Calculated properties

[HSE06 hybrid DFT] tetragonal BaLaMn2S5 in P4/mmm, at 4 gigapascals: maximum site-projected spin moment = 4.060 μ_B
[SevenNet-0 (machine-learned potential)] rhombohedral F6RbU in R-3: lowest q = 0 optical phonon frequency ν_opt (minus sign if imaginary) = 52.99 cm^-1
[r2SCAN+rVV10] trigonal AgF6GaSn in P3, biaxially strained by -0.75% in the (0001) plane: energy relative to the unstrained structure = 0.846 meV atom⁻¹, half-trace of the in-plane stress tensor (compression negative) = -0.933 GPa
[DFT (PBEsol)] cubic CoIrMgZr in P-43m: cell volume per atom = 15 Å³ per atom
[r2SCAN meta-GGA] orthorhombic CSn13 in Imm2: calculated density = 5.764 g/cc, mean nearest-neighbor separation = 2.660 Å, cell length a = 4.474 Å, cell parameter along the b axis = 31.61 Å, lattice parameter c = 6.337 Å, average first-shell bond length around the Sn site = 2.786 Å
[PBEsol+D3(BJ)] orthorhombic HgMg3Se3Te in Imm2 (remark: doubtful: it includes the strain energy of another functional's geometry): enthalpy of formation = -0.8 eV/atom
[DFT (PBEsol)] orthorhombic ordered Ge0.5Si0.5O2 in Fdd2, -1.5% [001] uniaxial strain: me* = 0.50 m0
[PET-OMAD-S (machine-learned potential)] monoclinic Ge3Se2Te in P2/m: Hill-averaged shear modulus GH = 30.76 GPa, E_Hill = 78.92 GPa, ν_VRH = 0.283, polycrystalline P-wave velocity = 4.090 km s⁻¹, vt (polycrystal) = 2.251 km s⁻¹, ΘD (elastic) = 262.8 K
[DFT (PBEsol)] MnPdP in P4/nmm, on the lattice of MnNiP: net magnetic moment μ = 0.6 Bohr magnetons per atom
[PBEsol+U] tetragonal BaCoO6PbU in I-4m2 (remark: doubtful: the run may have ended in a false, metastable or unconverged electronic or spin state): maximum site-projected spin moment = 2.884 μ_B
[HSE06 hybrid DFT] triclinic Cd2Mg2S5Zn in P1, P1 chemical order, 50% hetero-pairs: energy per atom referenced to the Cm atomic arrangement = 1.714 meV atom⁻¹
[PET-MAD-S 1.6 (machine-learned potential)] cubic aluminium in Pm-3n: Hill-averaged shear modulus GH = 11.69 GPa, E_Hill = 33.41 GPa, elastic stiffness coefficient c11 = 143.8 GPa, elastic stiffness coefficient c12 = 46.10 GPa, elastic stiffness coefficient c44 = 1.72 GPa, ν_VRH = 0.429 [measured: Al (Fm-3m): shear modulus = 26 GPa (typical value), Young's modulus = 69 GPa (bulk), Poisson's ratio = 0.35 (293 K)]